Calculated properties

r2SCAN+U run on Cu1 F1 Mn1 O3 (C2/m, #12) finished: plasma frequency ωp = 0.72 eV, √⟨v_F²⟩ = 1.35 ×10⁵ m/s, figure of merit ρ0λ = 159 ×10⁻¹⁶ Ω m², smallest intraband plasma frequency = 0.59 eV, maximum Drude plasma frequency = 0.92 eV, electrical resistivity times electron mean free path (ρ·λ) for transport along the best axis = 110 ×10⁻¹⁶ Ω m²
r²SCAN run on Mg8 Sr1 Zn4 (I4/mmm, #139) finished: plasma frequency ωp = 5.04 eV, √⟨v_F²⟩ = 7.52 ×10⁵ m/s, figure of merit ρ0λ = 15.7 ×10⁻¹⁶ Ω m², smallest intraband plasma frequency = 4.60 eV, maximum Drude plasma frequency = 5.83 eV, electrical resistivity times electron mean free path (ρ·λ) for transport along the best axis = 12.7 ×10⁻¹⁶ Ω m²